Formula; Space group; Theory; Result
NbWO₄; Cmmm; r²SCAN+U; "hole mass (along b) 0.82 m_e; hole mass (along a) 2.0 m_e; hole mass (along c) 3.3 m_e"
La3MoO7; Cmcm; r²SCAN+U; "hole mass (along b) 1.8 m_e; hole mass (along a) 3.4 m_e; hole mass (along c) 4.7 m_e"
CsLi₂SeBr; I4mm; r²SCAN+rVV10; "hole mass (in the ab plane) 2.3 m_e; hole mass (along c) 25 m_e"
PdSc₃O₆; R3̄; DFT (r2SCAN); "hole mass (in the ab plane) 18 m_e; hole mass (along c) 46 m_e"
LaAgMgFeO₆; Pc; r²SCAN+U; "hole mass (at 23° from the normal to the bc plane) 3.9 m_e; hole mass (at 3° from [10−1]) 7.8 m_e; hole mass (along b) 12 m_e"
Bi3O2(AsO4)2; P-1; DFT (r2SCAN); "hole mass (at 6° from [111]) 1.6 m_e; hole mass (at 20° from a) 3.6 m_e; hole mass (at 18° from [01−1]) 14 m_e"
Rb₂NaNpCl₆; P2₁/c; r²SCAN+rVV10; hole mass (along b) 40 m_e
AlTc3O12; R3c; DFT (r2SCAN); "hole mass (in the ab plane) 8.0 m_e; hole mass (along c) 12 m_e"
CsBaNbS4; P21/m; r²SCAN+rVV10; "hole mass (along b) 0.72 m_e; hole mass (at 6° from a) 4.2 m_e; hole mass (at 6° from the normal to the ab plane) 30 m_e"
CuPO3F; P-1; DFT (r2SCAN); hole mass (at 3° from a) 17 m_e
NaCl5; Cm; r²SCAN+rVV10; "hole mass (along b) 1.2 m_e; hole mass (at 7° from [101]) 1.3 m_e; hole mass (at 7° from [10−1]) 13 m_e"
K₂PbMgO₄; P2/m; DFT (r2SCAN); "hole mass (at 11° from a) 1.2 m_e; hole mass (at 11° from the normal to the ab plane) 4.1 m_e; hole mass (along b) 4.1 m_e"